At the r²SCAN+D3(BJ) level, SnPt₄S₇Se₃ (P3m1, No. 156) (at 6 GPa) shows a density of states within about 0.4 eV of the Fermi energy of 0.133 states/eV per atom.
According to r2SCAN meta-GGA, Ca4CoNi3Ga8 (Cm) has a density of states within about 0.4 eV of the Fermi energy of 0.495 states/eV per atom.
At the r²SCAN+SOC level, CaCoIn intermetallic (Pnma, No. 62) (at 0.5 GPa) shows a density of states within about 0.4 eV of the Fermi energy of 0.973 states/eV per atom.
According to rev-vdW-DF2, GePb₈C₃ (P3m1, No. 156) has a density of states within about 0.4 eV of the Fermi energy of 0.437 states/eV per atom.
According to PBEsol+SOC, TaNb₂WSe₈ (tantalum niobium tungsten selenide) (Pmm2, No. 25) has a density of states within about 0.4 eV of the Fermi energy of 0.577 states/eV per atom.
According to GGA-PBEsol, Ti8CoPd3 (P4/mmm) has a density of states within about 0.4 eV of the Fermi energy of 0.826 states/eV per atom, a largest local magnetic moment (spin contribution) of 0.000 Bohr magnetons and a spin polarization near EF of -0.67 %.
According to r²SCAN+rVV10, PdAuAl₂ intermetallic (P3̄m1, No. 164) has a density of states within about 0.4 eV of the Fermi energy of 0.402 states/eV per atom.
According to GGA-PBEsol, Ni₂SnBi intermetallic (P3m1, No. 156) has a density of states within about 0.4 eV of the Fermi energy of 0.539 states/eV per atom.
At the HSE06 hybrid DFT level, Rh₂CoBi intermetallic (I4/mmm, No. 139) (spins up-up-down) shows a density of states within about 0.4 eV of the Fermi energy of 0.286 states/eV per atom, a spin polarization near EF of -3.59 % and a largest local magnetic moment (spin contribution) of 2.372 Bohr magnetons.
At the r2SCAN meta-GGA level, NpB2 (P6/mmm) shows a density of states within about 0.4 eV of the Fermi energy of 0.782 states/eV per atom and a largest local magnetic moment (spin contribution) of 2.937 Bohr magnetons.
At the AM05 level, Nb3Ir4Ge4 (Immm) shows a density of states within about 0.4 eV of the Fermi energy of 0.555 states/eV per atom.
At the HSE12s level, NbMn₈Co₃ intermetallic (P3m1, No. 156) (remark: doubtful: the cell isn't fully relaxed) shows a density of states within about 0.4 eV of the Fermi energy of 0.435 states/eV per atom, a spin polarization near EF of -16.18 % and a largest local magnetic moment (spin contribution) of 4.364 Bohr magnetons.
According to MVS, ordered Hf₂.₅Zr₀.₅Se₄ (P1, No. 1) (-1% uniaxial strain along [001]) has a density of states within about 0.4 eV of the Fermi energy of 0.427 states/eV per atom.
At the r2SCAN meta-GGA level, ordered Sn₂ZnS₁.₅Se₁.₅ (C2/m, No. 12) shows a density of states within about 0.4 eV of the Fermi energy of 0.088 states/eV per atom.
At the rVV10 level, ordered SnReS₁.₅Te₂.₅ (P3m1, No. 156) shows a density of states within about 0.4 eV of the Fermi energy of 0.720 states/eV per atom.
At the GGA-PBEsol level, Ni₂AuIn intermetallic (Fm3̄m, No. 225) shows a density of states within about 0.4 eV of the Fermi energy of 0.625 states/eV per atom.
According to r²SCAN+rVV10, La₅ZnPb₃ intermetallic (P6₃/mcm, No. 193) (+1.6% biaxial strain in the (0001) plane, other dimensions held) has a density of states within about 0.4 eV of the Fermi energy of 1.019 states/eV per atom, a strain energy Es of 7.095 meV atom⁻¹ and a mean in-plane stress σ∥ (positive = tensile) of 2.147 GPa.
At the r2SCAN meta-GGA level, paramontroseite VO₂ (-2% uniaxial strain along [001]) shows a density of states within about 0.4 eV of the Fermi energy of 0.413 states/eV per atom, a spin polarization near EF of 99.92 %, a largest local magnetic moment (spin contribution) of 0.847 Bohr magnetons, a strain energy Es of 1.152 meV atom⁻¹ and an axial stress under uniaxial loading (tensile positive) of -1.695 GPa.
At the DFT-LDA level, ScTi2B6 (P6/mmm) shows a density of states within about 0.4 eV of the Fermi energy of 0.203 states/eV per atom.
According to HSE06 hybrid DFT, Nb₈Sn₃AuC₄ (niobium tin gold carbide) (Imm2, No. 44) (at 6 GPa) has a density of states within about 0.4 eV of the Fermi energy of 0.380 states/eV per atom.
According to GGA-PBEsol, Pd₈Ag₃ intermetallic (C2/m, No. 12) has a density of states within about 0.4 eV of the Fermi energy of 1.254 states/eV per atom.
According to DFT-LDA, Ti₃VS₃Se₅ (P3m1, No. 156) (+3% uniaxial strain along [1-100]) has a density of states within about 0.4 eV of the Fermi energy of 0.570 states/eV per atom, a spin polarization near EF of -6.85 % and a largest local magnetic moment (spin contribution) of 0.557 Bohr magnetons.
According to GGA-PBEsol, Zr12AlSi5C6 (P-62m) (on the lattice of Nb12AlSi5C6) has a density of states within about 0.4 eV of the Fermi energy of 0.323 states/eV per atom.
According to r2SCAN meta-GGA, BeIn₅O₈ (beryllium indium oxide) (F4̄3m, No. 216) has a density of states within about 0.4 eV of the Fermi energy of 0.105 states/eV per atom.
According to r²SCAN+rVV10, Y₅Rh₂O₁₂ (yttrium rhodium oxide) (C2/m, No. 12) has a density of states within about 0.4 eV of the Fermi energy of 0.212 states/eV per atom, a spin polarization near EF of -86.82 % and a largest local magnetic moment (spin contribution) of 0.769 Bohr magnetons.
At the r²SCAN+rVV10 level, ordered Hf₀.₈Ti₀.₂Se₁.₆Te₀.₄ (P3m1, No. 156) shows a density of states within about 0.4 eV of the Fermi energy of 0.223 states/eV per atom.
At the r²SCAN+D3(BJ) level, OsP₆O₁₂ (R3̄, No. 148) shows a density of states within about 0.4 eV of the Fermi energy of 0.263 states/eV per atom, a spin polarization near EF of 51.46 % and a largest local magnetic moment (spin contribution) of 2.068 Bohr magnetons.
According to HSE06 hybrid DFT, TaNb₂Mo₈ intermetallic (C2/m, No. 12) (+1% biaxial strain in the (001) plane) has a density of states within about 0.4 eV of the Fermi energy of 0.408 states/eV per atom, a strain energy Es of 3.464 meV atom⁻¹ and a mean in-plane stress σ∥ (positive = tensile) of 3.545 GPa.
According to GGA-PBEsol, NbW (I41/amd) has a density of states within about 0.4 eV of the Fermi energy of 0.691 states/eV per atom.
At the SCAN level, IrPtRh4Ni2Al8 (Imm2) shows a density of states within about 0.4 eV of the Fermi energy of 0.438 states/eV per atom.
According to r²SCAN+SOC, InSnCu₂ intermetallic (P6̄m2, No. 187) has a density of states within about 0.4 eV of the Fermi energy of 0.326 states/eV per atom.
At the GGA-PBEsol level, Cr₃WB₄ (chromium tungsten boride) (Pc, No. 7) (+2.4% biaxial strain in the (001) plane, other dimensions held) shows a density of states within about 0.4 eV of the Fermi energy of 0.632 states/eV per atom, a strain energy Es of 22.94 meV atom⁻¹ and a mean in-plane stress σ∥ (positive = tensile) of 16.73 GPa.